## bare molybdenum(110) versus amorphous TiO2, OH coverage 4.1 nm⁻², initial uptake of MoCl5 with no inhibitor, precursor pressure of 10 Pa
transition-state theory on optB88-vdW//r2SCAN+rVV10 (no better than guessing on published processes) results
remark: r2SCAN+rVV10 missed its lab check on sticking probabilities; first steps on ideal surfaces, not a film's selectivity; one patch of a glass that a learned potential made; this approach missed its lab check on selectivity; uptake on Mo(110) may be too high
orders of magnitude by which uptake on Mo(110) is faster than on TiO2 at 250 °C: 0.0
orders of magnitude by which uptake on Mo(110) is faster than on TiO2 at 400 °C: 0.2
orders of magnitude by which uptake on Mo(110) is faster than on TiO2 at 550 °C: 0.8